compound, symmetry, system, method, remark, VBM depth below vacuum [eV]
In₅N₃As₂, R3̄m, "(112̄0)-oriented surface, 3.5 Å film", HSE06, doubtful: this k-mesh is coarse for a metal, 5.39